[DFT (r2SCAN)] BaS8Zn7 [P-4m2], temperature: 300: mean κ_lat at 300 K with no phonon–isotope scattering (r2SCAN phonon BTE) = 5.38 W m⁻¹ K⁻¹, Γ_4ph/Γ_total of heat-carrying phonons at 300 K (r2SCAN, BTE) = 13 %, κ-weighted median phonon MFP (r2SCAN, BTE, 300 K) = 39.9 nm
[DFT (r2SCAN)] S6ScZr3 [C2/m]: magnetic moment per atom = 0.00 μ_B/atom
[DFT (r2SCAN)] SmNbO4 [P2/c]: theoretical density = 6.64 g/cm^3, signed distance to the hull of all other phases (positive above) = -121 meV per atom
[r2SCAN, of the electrons alone, at long wavelengths] C3N6Sc2 [P6_322]: refractive index (RI) = 2.082, linear birefringence = 0.724